Q: What does r2SCAN meta-GGA give for the calcium ruthenium oxide Ca₆RuO₈ [Fm-3m, cubic]?
A: The mean Bader basin volume (Ca) is 11.8 Å³, the mean Bader basin volume (Ru) is 11.3 Å³ and the mean Bader basin volume (O) is 15.8 Å³.

Task: estimate the r2SCAN meta-GGA result for intermetallic Zr₂CuAl [P4/mmm, tetragonal].
Answer: mean Bader basin volume (Zr) 16.7 Å³, mean Bader basin volume (Cu) 18.3 Å³ and mean Bader basin volume (Al) 20.6 Å³

Q: What does r2SCAN meta-GGA give for MoP₂O₆(P₂O₇) [P2₁2₁2₁, orthorhombic]?
A: The mean Bader basin volume (Mo) is 8.4 Å³, the mean Bader basin volume (P) is 3.0 Å³ and the mean Bader basin volume (O) is 16.1 Å³.

Task: estimate the r2SCAN meta-GGA result for intermetallic SrAgGa [Pnma, orthorhombic].
Answer: mean Bader basin volume (Sr) 20.0 Å³, mean Bader basin volume (Ag) 28.0 Å³ and mean Bader basin volume (Ga) 25.3 Å³